First-principles data

PBEsol ΔSCF on r²SCAN+rVV10 geometries run on hydroxylated (010) face of beta-Ga2O3 bearing 5.8 terminal and 5.8 bridging OH groups per square nanometer, surface Ga atom (bonded to 3 O, and to 2 F of the adsorbate; 1.5 Å below the adsorbate-free surface's top heavy atom) beside reacted MoF6 (split into F5MoO (with O from the slab, on Ga) and F (on Ga)), coverage 0.73 × 10¹⁴ cm⁻² (remark: its lab check passed, but had no case like this; other products may be lower) finished: Ga 2p3/2 relative binding energy (substrate line set to zero) = 0.39 eV
r²SCAN ΔSCF on r²SCAN+rVV10 geometries run on clean GaAs(110) surface, surface Ga atom (bonded to 3 As, and to S of the adsorbate; 0.2 Å below the adsorbate-free surface's top heavy atom) beside the adsorbed product of the step H2S → SH* + H* (H2S dissociates at a bond to H), coverage 0.74 × 10¹⁴ cm⁻² (remark: its lab check passed, but had no case like this; the product may have lower forms) finished: Ga 2p3/2 relative binding energy (substrate line set to zero) = -0.07 eV, Ga 2p3/2 CLS in the initial-state approximation, relative to the substrate peak = -0.37 eV, core-hole screening contribution to the Ga 2p3/2 BE shift relative to the substrate signal = 0.30 eV
HSE06 ΔSCF on r²SCAN+rVV10 geometries run on bare GaN(10-10), surface Ga atom (bonded to 3 N, and to O of the adsorbate; 0.1 Å below the adsorbate-free surface's top heavy atom) beside intact adsorbed Mo(CO)6, coverage 1.01 per nm² (remark: its lab check passed, but had no case like this) finished: Ga 2p3/2 relative binding energy (substrate line set to zero) = 0.48 eV
HSE06 ΔSCF on r²SCAN+rVV10 geometries run on clean In0.5Ga0.5As(110) surface, surface Ga atom (bonded to 3 As, and to Cl of the adsorbate; 0.4 Å below the adsorbate-free surface's top heavy atom) beside reacted SiH2Cl2 (split into ClH2Si (on As) and Cl (on Ga)), coverage 0.69 × 10¹⁴ cm⁻² (remark: its lab check passed, but had no case like this; the alloy is an ordered stand-in; other products may be lower) finished: Ga 2p3/2 relative binding energy (substrate line set to zero) = 0.12 eV
r²SCAN ΔSCF on r²SCAN+rVV10 geometries run on a-InGaZnO4 functionalized with OH at 6.9 groups/nm², surface Ga atom (bonded to 3 O, and to N of the adsorbate; 1.1 Å below the adsorbate-free surface's top heavy atom) beside intact adsorbed SiH2(NHtBu)2, coverage 0.43 × 10¹⁴ cm⁻² (remark: its lab check passed, but had no case like this; one small patch, and a learned potential made the glass; the surface is metastable, as it has a lower form; a bond of the surface opens) finished: Ga 2p3/2 relative binding energy (substrate line set to zero) = 0.56 eV, Ga 2p3/2 CLS in the initial-state approximation, relative to the substrate peak = 0.34 eV, core-hole screening contribution to the Ga 2p3/2 BE shift relative to the substrate signal = 0.22 eV